* amine-functionalized monoclinic HfO2(001) bearing 3.8 bridging NH2 and 3.8 bridging OH groups per square nanometer, Cl atom (bonded to Cl, and to N and Hf of the surface) of intact adsorbed Cl2, at a coverage of 0.95/nm²: PBEsol ΔSCF on r²SCAN+rVV10 geometries (remark: not checked against measurements; the surface is metastable, as it has a lower form; at best metastable, as a reacted form is lower; a bond of the surface opens; less sure, as electrons probably drifted into a level that the hole pulls down) Cl 2p3/2 binding energy shift relative to Cl bonded to Cl in gas-phase Cl2 -3.61 eV
* clean (10-10) surface of AlN, Cl atom (bonded to N of the surface) of reacted Cl2 (split into Cl (on Al) and Cl (on N)), at a coverage of 1.08/nm²: PBEsol ΔSCF on r²SCAN+rVV10 geometries (remark: not checked against measurements; other products may be lower; less sure, as electrons probably drifted into a level that the hole pulls down) Cl 2p3/2 binding energy shift relative to Cl bonded to Cl in gas-phase Cl2 -2.38 eV
* β-Ga2O3 (010) surface without adsorbates, Cl atom (bonded to Hf; Cl-Hf 2.36 Å) of intact adsorbed HfCl4, at a coverage of 0.73/nm²: r²SCAN ΔSCF on r²SCAN+rVV10 geometries (remark: not checked against measurements; the surface is metastable, as it has a lower form; at best metastable, as a reacted form is lower; a bond of the surface opens) Cl 2p3/2 binding energy shift relative to Cl bonded to Hf in gas-phase HfCl4 -2.05 eV, initial-state contribution to the chlorine 2p3/2 chemical shift from chlorine bonded to hafnium in HfCl4 vapour -0.97 eV, final-state effect on the Cl 2p3/2 core-electron binding energy shift from Cl bonded to Hf in gaseous HfCl4 -1.08 eV
* hydroxylated α-Al2O3(0001), with 15.3 bridging OH per nm², Cl atom (bonded to Al; accepting an H bond from O; Cl-Al 2.15 Å; one of 2 alike) of intact adsorbed Al2Cl6, coverage 0.73 per nm²: PBEsol ΔSCF on r²SCAN+rVV10 geometries (remark: not checked against measurements; partly dissociated, with a bond stretched by over 18%) Cl 2p3/2 binding energy shift relative to Cl bonded to Al in gas-phase Al2Cl6 -3.36 eV
* fluorinated wurtzite ZnO(10-10) with 11.9 F per nm², Cl atom (bonded to Mo, and to 2 Zn of the surface) of intact adsorbed MoO2Cl2, at a coverage of 0.75/nm²: r²SCAN ΔSCF on r²SCAN+rVV10 geometries (remark: not checked against measurements; the surface is metastable, as it has a lower form; partly dissociated, with a bond stretched by over 18%; at best metastable, as a reacted form is lower; a bond of the surface opens) Cl 2p3/2 binding energy shift relative to Cl bonded to Mo in gas-phase MoO2Cl2 -1.39 eV, initial-state contribution to the chlorine 2p3/2 chemical shift from chlorine bonded to molybdenum in MoO2Cl2 vapour -0.07 eV, final-state effect on the Cl 2p3/2 core-electron binding energy shift from Cl bonded to Mo in gaseous MoO2Cl2 -1.32 eV
* α-cristobalite SiO2(101) with OSiMe3 and OH coverages of 2.4 and 2.4 nm⁻², Cl atom (in Cl2Si; bonded to Si; one of 2 alike) of reacted SiCl2 (turned into CH3Cl2Si (with CH3 from the slab, on Si)), at a coverage of 0.61/nm²: r²SCAN ΔSCF on r²SCAN+rVV10 geometries (remark: not checked against measurements; one of several forms of this termination; other products may be lower) Cl 2p3/2 binding energy shift relative to Cl bonded to Si in gas-phase SiCl2 -1.80 eV, initial-state contribution to the chlorine 2p3/2 chemical shift from chlorine bonded to silicon in SiCl2 vapour -0.90 eV, final-state effect on the Cl 2p3/2 core-electron binding energy shift from Cl bonded to Si in gaseous SiCl2 -0.90 eV
* In2O3(111) (bixbyite, clean surface), Cl atom (in Cl3Si; bonded to Si; Cl-Si 2.10 Å) of reacted SiCl4 (split into Cl3Si (on O) and Cl (on In)), at a coverage of 0.56/nm²: PBEsol ΔSCF on r²SCAN+rVV10 geometries (remark: not checked against measurements; other products may be lower) Cl 2p3/2 binding energy shift relative to Cl bonded to Si in gas-phase SiCl4 -0.99 eV
* amorphous InGaZnO4 with 6.9 OH per nm², Cl atom (bonded to Ta; Cl-Ta 2.35 Å) of intact adsorbed TaCl5, coverage 0.86 per nm²: r²SCAN ΔSCF on r²SCAN+rVV10 geometries (remark: not checked against measurements; one small patch, and a learned potential made the glass; the surface is metastable, as it has a lower form; at best metastable, as a reacted form is lower; a bond of the surface opens) ΔBE Cl 2p3/2 vs. gaseous TaCl5 reference averaged over 5 Cl atoms bonded to Ta -2.99 eV, ΔBE_i(Cl 2p3/2) vs. gas-phase TaCl5 (Cl bonded to Ta), mean over 5 such atoms -2.06 eV, ΔE_FS(Cl 2p3/2) relative to the mean over 5 Cl atoms bonded to Ta in gaseous TaCl5 -0.93 eV
* hydroxyl-covered MgO(111) bearing 13.1 bridge-bonded OH per nm², Cl atom (no bond to the surface; accepting 3 H bonds from O; one of 2 alike) of reacted SiH2Cl2 (split into SiH2 (on O) and 2 × Cl (with no bond to the surface)), at a coverage of 1.09/nm²: HSE06 ΔSCF on r²SCAN+rVV10 geometries (remark: not checked against measurements; other products may be lower) Cl 2p3/2 binding energy shift relative to Cl bonded to Si in gas-phase SiH2Cl2 -6.41 eV
* pristine aluminum (111) substrate, Cl atom (bonded to Al of the surface) of the adsorbed product of the step TiCl4 → TiCl3* + Cl*, at a coverage of 0.91/nm²: RPBE ΔSCF on r²SCAN+rVV10 geometries (remark: not checked against measurements; the product may have lower forms) BE(Cl 2p3/2) + Φ(adsorbate-free surface) − BE(Cl 2p3/2, Cl bonded to Ti in TiCl4 gas) -3.80 eV
* bare C54-TiSi2(001), Cl atom (bonded to Ti of the surface) of reacted SiMe2Cl2 (split into C2H6ClSi (on Si and Ti) and Cl (on Ti)), coverage 0.64 per nm²: RPBE ΔSCF on r²SCAN+rVV10 geometries (remark: not checked against measurements; the thin slab distorts; the surface is metastable, as it has a lower form; other products may be lower) core-level Cl 2p3/2 binding-energy shift (relative to Cl bonded to Si in gaseous SiMe2Cl2, after adding the adsorbate-free surface's work function) -3.92 eV
* unpassivated germanium (100) in the p(2×2) tilted-dimer structure, Cl atom (bonded to Ge of the surface) of reacted PCl3 (split into Cl2P (on Ge) and Cl (on Ge)), at a coverage of 0.78/nm²: r²SCAN ΔSCF on r²SCAN+rVV10 geometries (remark: not checked against measurements; other products may be lower) Cl 2p3/2 binding energy shift relative to Cl bonded to P in gas-phase PCl3 -3.29 eV, initial-state contribution to the chlorine 2p3/2 chemical shift from chlorine bonded to phosphorus in PCl3 vapour -1.23 eV, final-state effect on the Cl 2p3/2 core-electron binding energy shift from Cl bonded to P in gaseous PCl3 -2.06 eV